Task: estimate the rev-vdW-DF2 result for atomic O on the TiN(100) surface (5.6 O/nm² adlayer (4 per cell), weakest-bound atom in its most stable position, in the presence of the other adatoms) (remark: metastable, as a structure with a displaced host atom lies lower).
Answer: O vib. freq. (fixed host, min. of 3 modes) 137 cm-1, ν_mid(O) (middle of 3 modes, fixed host) 158 cm-1 and vibrational wavenumber of O in the frozen host (highest of its three modes) 869 cm-1

Q: What does harmonic transition-state theory on optB88-vdW//rev-vdW-DF2 give for the reaction Si2Cl6* → 2 SiCl3* on Ni/Si-terminated NiSi(111) precovered with 7.8 Ni per nm² (surface cell area 1.16 nm²) (remark: the same calculation in rev-vdW-DF2 missed its lab check on clean surfaces' barriers; an adsorbed state may be short-lived; the path may rise further; only an estimate, as no saddle converged; may be too fast, as any rise to the separated fragments isn't counted)?
A: The base-10 logarithm of the forward reaction rate constant in s⁻¹ at 200 °C is 12.5, the base-10 logarithm of the forward reaction rate constant in s⁻¹ at 300 °C is 12.4 and the base-10 logarithm of the forward reaction rate constant in s⁻¹ at 400 °C is 12.4.

Task: estimate the r²SCAN result for a Zn atom (bonded to 4 O; 3.07 Å from the defect) at an O vacancy (charge 0; the missing O was bonded to 1 In and 3 Zn; nearest metals Zn at 1.6 Å, Zn at 1.8 Å, Zn at 1.8 Å, In at 2.6 Å and Zn at 3.1 Å) in amorphous In-Zn mixed oxide with a molar In-to-Zn ratio of 1:3 (remark: not checked against measurements; a learned potential made the glass; with the core hole its sign may differ).
Answer: initial-state chemical shift of the Zn 1s binding energy from its mean in the defect-free film 0.01 eV and initial-state zinc 1s core-electron binding energy minus that of the same atom without the defect 0.08 eV

Task: estimate the HSE result for the carbon-gallium pair (CO–GaZr) in monoclinic zirconia (charge +2, spin 1/2, on the O site with 3 Zr at a mean 2.09 Å, about C1 symmetry, nucleus: O with 1 Ga at 1.93 Å and 3 Zr at 2.14 to 2.29 Å, 3.07 Å from the atom with the most spin).
Answer: net p-electron spin within the atom's projector augmented-wave sphere 0.011 electrons

Task: estimate the HSE06 on r²SCAN+rVV10 geometries result for a parallel bilayer of H-WTe2 on ZrS2 in AbC AbA stacking (stacking listed bottom to top, anions in uppercase, layers strained to a common in-plane lattice constant) (remark: not checked against measurements; rough, as the gap is nearly or fully closed).
Answer: vacuum-aligned VBM at K (upper-side vacuum) -5.062 eV, contribution of layer 1 from the bottom to the valence band maximum 0.00 %, contribution of layer 2 from the bottom to the valence band maximum 100 %, EC(M) − E_vac,top -5.030 eV, layer-projected weight of the conduction band minimum (CBM) on layer 1 from the bottom 98 % and layer-projected weight of the conduction band minimum (CBM) on layer 2 from the bottom 2 %

Task: estimate the RPBE//rev-vdW-DF2 result for the reaction CF3C(O)2CHC(CF3)O* → CF3C(O)2CC(CF3)O* + H* on Ir(100) (remark: not checked against measurements).
Answer: reaction energy for separately adsorbed reactants and products -0.17 eV

Q: What does RPBE//rev-vdW-DF2 give for MoO2Br2(ads) → MoO2Br(ads) + Br(ads) on Mo(321) at a NH precoverage of 12.6 nm⁻² (surface cell area 1.11 nm²)?
A: The transition-state energy relative to the gas-phase reactant is -1.90 eV.

Q: What does r²SCAN give for an O atom (bonded to 2 In and 1 Ga; to 2 In and 2 Ga without the defect; 3.82 Å from the defect) at an O vacancy (charge +2; the missing O was bonded to 1 In, 2 Ga and 1 Zn; nearest metals Ga at 2.1 Å, Ga at 2.3 Å, In at 2.7 Å, Ga at 3.0 Å and Zn at 3.0 Å) in amorphous In-Ga-Zn-O (In:Ga:Zn = 2:1:1) (remark: not checked against measurements; a learned potential made the glass; includes a lasting rearrangement of the glass; without the cell's charged background, about 0.2 eV higher per unit of positive charge; with the core hole its sign may differ)?
A: The initial-state chemical shift of the O 1s binding energy from its mean in the defect-free film is -0.07 eV and the initial-state oxygen 1s core-electron binding energy minus that of the same atom without the defect is 0.03 eV.

Q: What does r²SCAN ΔSCF on HSE06 geometries give for an N atom (bonded to 2 Si at 1.74 to 1.75 Å and 1 Ga at 1.96 Å; 0.0 Å from the defect's centre; 1.3 Å into the amorphous Si3N4 from the interface at the metal face (0001) of Al0.25Ga0.75N) at an N dangling bond (backed by two Si and one Ga) (charge 0; spin moment 1 μB; 1.3 Å into the amorphous Si3N4 from the interface at the metal face (0001) of Al0.25Ga0.75N) in a stack of polar-oriented Al0.25Ga0.75N with Si3N4 overlayers (remark: atoms' shifts narrowly missed their lab check; one small model of the interface; the mean of any spin-split line; the carrier is trapped on other atoms nearby; includes this model's interface dipole)?
A: The EB(N 1s) − ⟨EB⟩(N 1s inside defect-free Al0.25Ga0.75N) is -0.42 eV.

Task: estimate the binary-encounter-Bethe (BEB) theory on Hartree-Fock orbitals with an ωB97M-V threshold result for gaseous Cr(CO)5(NCMe) (name: (acetonitrile)pentacarbonylchromium) (remark: not checked against measurements; its ionization threshold is unsure).
Answer: Maxwellian EII rate coefficient at kT_e = 2 eV 9.9e-16 m³/s, Maxwellian EII rate coefficient at kT_e = 3 eV 5.1e-15 m³/s, Maxwellian EII rate coefficient at kT_e = 5 eV 2.6e-14 m³/s and Maxwellian EII rate coefficient at kT_e = 10 eV 1.3e-13 m³/s

Task: estimate the LAK ΔSCF on r²SCAN geometries result for an In atom (with a share of the trapped electrons; neighbours O at 2.15, 2.31, 2.32, 2.51, 2.55 and 2.65 Å; nearest metal In at 2.95 Å; 2.65 Å from the defect) at interstitial H (charge -1; as a hydroxyl; nearest metals Ga at 2.4 Å, Ga at 2.5 Å, Zn at 2.5 Å, In at 2.7 Å and In at 2.7 Å) in amorphous In-Ga-Zn-O (In:Ga:Zn = 3:2:1) (remark: not checked against measurements; a learned potential made the glass; it may ionize in a larger cell; metals trap two of the electrons, and in HSE06 such forms are almost never as stable as charge +1; without the cell's charged background, about 0.2 eV higher per unit of positive charge).
Answer: In 3d binding energy relative to the average for indium in the defect-free film -0.45 eV

Q: What does GGA-PBEsol give for the band of the O-H stretch of hydrogen-bonded OH bonded to Si (one mode per cell) at the reacting site after the step O-Ru(C5H5)* + H2O → O-Ru(OH)* + CpH (earlier: RuCp2 binds at O-H and loses Cp as CpH) on α-cristobalite SiO2(101) with 4.9 single silanols per nm² (1.6 nm² cell) (remark: such values missed their lab check in r2SCAN+rVV10; the product may have lower forms)?
A: The harmonic normal-mode frequency is 3113 cm-1.

Q: What does rev-vdW-DF2 give for one Sc atom filling a monovacancy 4.6 Å beneath the W(100) surface?
A: The height of Sc relative to the top atomic plane of the clean surface is -4.63 Å, the distance of Sc from the ideal lattice position is 0.01 Å, the Sc–W nearest-neighbour distance is 2.76 Å, the q_Bader(Sc) is 1.22 e and the maximum atomic displacement d_max in the host is 0.05 Å.

Q: What does GGA-PBEsol give for the (11-20) 180° domain wall in R3c LiNbO3 (the Y wall)?
A: The domain wall width (2ξ, tanh profile) is 2.6 Å.

Task: estimate the PBEsol ΔSCF on r²SCAN+rVV10 geometries result for an Al atom (bonded to 3 Ru of the surface) of the adsorbed product of the step AlMe2* → AlMe* + Me* (earlier: AlMe3 monomer dissociates at its bond to Me) on uncovered (0001) face of ruthenium (at a coverage of 0.99/nm²) (remark: its lab check passed, but had no case like this; one Me had left the Al atom beforehand, which the equation doesn't show; its calibration, in a metal, may not carry over; the product may have lower forms).
Answer: Al 2p3/2 core-level binding energy relative to EF (calibrated against one experimental peak) 72.14 eV

Q: What does r²SCAN+rVV10 give for the band of the bend of NH bonded to three Al (mixed with the bend of OH bonded to Al and Mo; the 2nd highest in wavenumber of 3 such; 2 modes per cell) at the reacting site after the step O-H* + MoO2Cl2 → O-MoO2Cl* + HCl on AlN(10-10), with one OH on each top Al and one H on each top N (0.9 nm² cell) (remark: not checked against measurements; the product may have lower forms)?
A: The surface-normal component of the infrared intensity per cell is 230 km/mol.